Formula, Space group, System, Theory, Electronic density of states near the Fermi level (within about 0.4 eV) [states/eV per atom]
orthorhombic Hf2Ti2Al3, Cmmm, -, r2SCAN+D3(BJ)-ATM, 0.538
MoP2, Cmc21, "Y substituting for Mo, 1 in 12", DFT (PBEsol), 0.244